First-principles data

Task: estimate the DFT-LDA result for SnMgAt4 (space group C2/m, #12).
Answer: ΔHf -0.77 eV per atom

Task: estimate the MACE-MPA-0 (machine-learned potential) result for Cr3Hf3As2P (space group P-6, #174) (remark: doubtful: it relaxed to a cell whose proportions differ from the given one's by over 8%).
Answer: ΔHf -0.66 eV per atom

Q: What does HSE06 hybrid DFT give for Hg3CdSTe3 (space group Amm2, #38)?
A: The ΔHf is -0.33 eV per atom.

Task: estimate the r2SCAN+rVV10 result for NiIrCaP2 (space group I-4m2, #119).
Answer: ΔHf -0.86 eV per atom

Q: What does DFT-LDA give for Al8GaScN10 (space group Cm, #8) (remark: doubtful: it includes the strain energy of another functional's geometry)?
A: The ΔHf is -1.57 eV per atom.

Q: What does r2SCAN+D3(BJ) give for AuAgCs2Cl4F2 (space group Fmmm, #69) (remark: doubtful: it includes the strain energy of another functional's geometry)?
A: The ΔHf is -1.51 eV per atom.

Q: What does DFT (PBEsol) give for TiLu2MgO6 (space group R-3, #148)?
A: The ΔHf is -3.25 eV per atom.

Task: estimate the HSE06 hybrid DFT result for In2Sr3P4 (space group Pnnm, #58).
Answer: ΔHf -0.93 eV per atom

Q: What does r2SCAN+D3(BJ) give for ZrW2MoS6Te2 (space group Imm2, #44)?
A: The ΔHf is -0.89 eV per atom.

Q: What does N12 give for CuPt3 (space group R-3m, #166) (remark: doubtful: it includes the strain energy of another functional's geometry)?
A: The ΔHf is -0.08 eV per atom.

Q: What does r2SCAN meta-GGA give for WMoRb2Br12 (space group R-3m, #166)?
A: The ΔHf is -1.09 eV per atom.

Task: estimate the rMS-RPBEl result for Ag5Pt3 (space group P4/mmm, #123) (remark: doubtful: it includes the strain energy of another functional's geometry).
Answer: ΔHf 0.02 eV per atom

Task: estimate the vdW-DF3-opt1 result for InPd2Mg3 (space group P4/mmm, #123) (remark: doubtful: it includes the strain energy of another functional's geometry).
Answer: ΔHf -0.55 eV per atom

Task: estimate the N12 result for GaMo2C (space group R3m, #160) (remark: doubtful: it includes the strain energy of another functional's geometry).
Answer: ΔHf -0.27 eV per atom

Q: What does r2SCAN+D3(BJ) give for HfCaO3 (space group R-3, #148)?
A: The ΔHf is -3.67 eV per atom.
In experiments on HfCaO3 (Pnma), the formation enthalpy is -433 kcal/mol (298 K).

Task: estimate the DFT (PBEsol) result for NiCo3Ta4Ti8 (space group I4/mmm, #139).
Answer: ΔHf -0.20 eV per atom